DFT results

r2SCAN + transition-state theory with r2SCAN vibrations predicts that Al3Hf [I4/mmm] (0.2 at.% excess Hf, D022 structure) (remark: this method missed its lab check on diffusion in compounds; a lower path may exist) has a Arrhenius activation energy at 300 °C of the net-transport (not tracer) diffusivity of Al (along c) of 2.60 eV, a log10 of the net-transport (not tracer) diffusivity of Al in cm²/s at 100 °C (along c) of -35.9, a log10 of the net-transport (not tracer) diffusivity of Al in cm²/s at 300 °C (along c) of -23.6, a log10 of the net-transport (not tracer) diffusivity of Al in cm²/s at 400 °C (along c) of -20.2, a prefactor of the net-transport (not tracer) diffusivity of Al (along c) of 0.2 cm²/s and an activation volume of the net-transport (not tracer) diffusivity of Al (along c) of 0.41 atomic volumes.